| Crystal | Space group | Case | Functional | Remark | Result | expt. |
|---|---|---|---|---|---|---|
| AgNaF2 | P6_3/mmc | - | DD-PBE0 | - | calculated largest spacing between adjacent energy levels near the Fermi level 5.210 eV; calculated occupied-unoccupied gap 5.210 eV | - |
| SnS2 | Fd-3m | - | rVV10+U | - | calculated largest spacing between adjacent energy levels near the Fermi level 1.123 eV; calculated occupied-unoccupied gap 1.123 eV | SnS2 (P-3m1): band gap 2.2 eV (n-type) |
| AcLi2NaP2 | P-3m1 | - | WC | - | calculated largest spacing between adjacent energy levels near the Fermi level 0.839 eV; calculated occupied-unoccupied gap 0.839 eV | - |
| PdSO4 | C2/c | - | DFT-HSE06 | - | calculated largest spacing between adjacent energy levels near the Fermi level 3.243 eV; calculated occupied-unoccupied gap 3.243 eV | - |
| Ba5Cr5O14 | P-3m1 | F substituting for O (2-fold site), 1 in 14 | DFT-HSE06 | not the ground state | calculated largest spacing between adjacent energy levels near the Fermi level 2.255 eV; calculated occupied-unoccupied gap 2.255 eV; total magnetic moment per cell 13 μ_B; largest single-site spin moment (m_max) 2.583 μ_B | - |
| Cd7HgSe7Te | Cm | neutral Se vacancy (site 6 of 7), 32-atom cell | ωB97X | - | calculated largest spacing between adjacent energy levels near the Fermi level 5.401 eV; calculated occupied-unoccupied gap 5.401 eV | - |
| Ga7InP6As2 | Cm | neutral vacant As site (site 2 of 2), 32 atoms/cell | DFT-HSE06 | - | calculated largest spacing between adjacent energy levels near the Fermi level 0.504 eV; calculated occupied-unoccupied gap 0.000 eV | - |
| FeFr3F6 | Fm-3m | Mn substituting for Fe, site fraction 1/4 | HSE12 | doubtful | calculated largest spacing between adjacent energy levels near the Fermi level 3.350 eV; calculated occupied-unoccupied gap 3.350 eV | - |